First-principles data

At the r2SCAN meta-GGA level, the (10-1) surface of Sr3CaB8O16 (space group P2) shows a γ_surf of 0.63 J/m^2.
At the r2SCAN meta-GGA level, the (0001) surface of Ba2Ni2Ag (space group P-3m1) (no spin) shows a γ_surf of 0.22 J/m^2.
According to r2SCAN meta-GGA, a (121)-oriented PdPtSe2 surface (space group No. 84) has a γ_surf of 0.77 J/m^2.
According to r2SCAN meta-GGA, a (10-10)-oriented RaPbF6 surface (space group No. 148) has a γ_surf of 0.33 J/m^2.
According to r²SCAN+rVV10, the (10-11) surface of CsAgSe (space group P63/mmc) (remark: perhaps lowered by a distortion) has a γ_surf of 0.43 J/m^2.
At the r²SCAN+rVV10 level, a (21-31)-oriented PF3 surface (space group No. 186) shows a γ_surf of 0.10 J/m^2.
At the r2SCAN meta-GGA level, the (01-12) surface of Ca3HfAs2F4 (space group P-3m1) shows a γ_surf of 0.56 J/m^2.
According to r2SCAN meta-GGA, the (100) surface of LaIrSi3 (space group I4mm) has a γ_surf of 1.30 J/m^2.
At the r2SCAN meta-GGA level, a (101)-oriented Ga4Bi3As surface (space group No. 121) shows a γ_surf of 0.52 J/m^2.
At the r2SCAN meta-GGA level, a (1-10)-oriented Cs2LuGaO4 surface (space group No. 1) shows a γ_surf of 0.71 J/m^2.
At the r2SCAN meta-GGA level, a (111)-oriented Rb3Zn4As4I surface (space group No. 123) shows a γ_surf of 0.33 J/m^2.
According to r2SCAN meta-GGA, a (310)-oriented spinel CaY2S4 surface has a γ_surf of 0.74 J/m^2.
Experimentally, GaAs (F-43m) has a surface energy of 0.73 J/m² (single crystal, (110) face, indentation bend fracture). At the r2SCAN meta-GGA level, a (100)-oriented GaAs surface shows a γ_surf of 0.97 J/m^2.
At the r2SCAN meta-GGA level, the (021) surface of Zr6Re2Os (space group Cmcm) shows a γ_surf of 1.94 J/m^2.
According to r2SCAN meta-GGA, the (001) surface of LuTiTaO6 (space group P21/c) has a γ_surf of 1.24 J/m^2.
According to r2SCAN meta-GGA, a (21-1)-oriented LaY7O12 surface (space group No. 15) has a γ_surf of 1.00 J/m^2.